Computed values

When Fe₇Pd₉ [I4/mmm] (+0.5% biaxial strain in the (110) plane) is calculated with DFT (PBEsol) (remark: not the ground state), the strain normal to the (110) plane is -0.470 %.
When Os4FeGa5 [P4/mmm] (+0.8% biaxial strain in the (110) plane) is calculated with DFT (PBEsol), the strain normal to the (110) plane is -0.614 %.
We ran r2SCAN meta-GGA on Nb7Sn [I4/mmm] (-1.2% biaxial strain in the (110) plane) and found that its strain normal to the (110) plane is 1.431 %.
When Co₂PdFe₄ [I4mm] (+1.6% biaxial strain in the (110) plane) is calculated with r2SCAN meta-GGA, the strain normal to the (110) plane is -1.404 %.
When Pb2Mg2SSe3 [P4mm] (+1.5% biaxial strain in the (110) plane) is calculated with HSE06 hybrid DFT, the strain normal to the (110) plane is -0.383 %.
When Ba₃Tb₂O₅Cl₂ [I4/mmm] (+1.2% biaxial strain in the (110) plane) is calculated with DFT (PBEsol), the strain normal to the (110) plane is -0.675 %.
When Mn₂Co₅Pt [P4mm] (+1% biaxial strain in the (110) plane) is calculated with DFT (PBEsol), the strain normal to the (110) plane is -0.864 %.
We ran HSE06 hybrid DFT on GeSe₂ (germanium(IV) selenide) [I4̄2d] (-1% biaxial strain in the (110) plane) and found that its strain normal to the (110) plane is 0.988 %.
We ran r2SCAN meta-GGA on HfTiGe [P4/nmm] (+2% biaxial strain in the (110) plane) and found that its strain normal to the (110) plane is -1.139 %.
We ran r2SCAN meta-GGA on Ca₂MgPt₄Ge₃ [P4̄m2] (-1% biaxial strain in the (110) plane) and found that its strain normal to the (110) plane is 2.297 %.
We ran DFT (PBEsol) on AlBN2 [P-4m2] (+3% biaxial strain in the (110) plane) and found that its strain normal to the (110) plane is -2.711 %.
We ran DFT (PBEsol) on SrNiMnGe₂ [I4̄m2] (-1.5% biaxial strain in the (110) plane) and found that its strain normal to the (110) plane is 1.406 %.
We ran DFT (PBEsol) on Ce2Pt4ZnSn3 [P-4m2] (-1.5% biaxial strain in the (110) plane) and found that its strain normal to the (110) plane is 2.979 %.
When chalcopyrite copper aluminium disulphide (+1% biaxial strain in the (110) plane) is calculated with r2SCAN meta-GGA, the strain normal to the (110) plane is -0.770 %.
When ordered Cd₀.₅Zn₀.₅S [P4̄m2] (-1.6% biaxial strain in the (110) plane) is calculated with DFT (PBEsol), the strain normal to the (110) plane is 2.149 %.
When V₅Al₄ [I4/mmm] (+1% biaxial strain in the (110) plane) is calculated with r2SCAN meta-GGA, the strain normal to the (110) plane is -0.818 %.
When Ti3Mo5 [P4/mmm] (-2.4% biaxial strain in the (110) plane) is calculated with r2SCAN meta-GGA, the strain normal to the (110) plane is 2.994 %.
When Fe₂Ni₃Cu [P4/mmm] (+0.75% biaxial strain in the (110) plane) is calculated with DFT (PBEsol), the strain normal to the (110) plane is -0.985 %.
We ran DFT (PBEsol) on Mn2NiIn3 [P4/mmm] (+3% biaxial strain in the (110) plane) and found that its strain normal to the (110) plane is -2.423 %.
We ran r2SCAN meta-GGA on CrFePt₆ [P4/mmm] (-0.8% biaxial strain in the (110) plane) and found that its strain normal to the (110) plane is 0.941 %.
We ran r2SCAN meta-GGA on YScAu₂Cd₂ [P4/mmm] (+1.5% biaxial strain in the (110) plane) and found that its strain normal to the (110) plane is -1.013 %.
When ε-Ti2N [P42/mnm] (+2.4% biaxial strain in the (110) plane) is calculated with r2SCAN meta-GGA, the strain normal to the (110) plane is -1.199 %.
We ran r2SCAN meta-GGA on TiMo2Al2 [P4/mbm] (-1.2% biaxial strain in the (110) plane) and found that its strain normal to the (110) plane is 0.723 %.
When TiTe3 [P4/mmm] (-2% biaxial strain in the (110) plane) is calculated with DFT (PBEsol), the strain normal to the (110) plane is 1.026 %.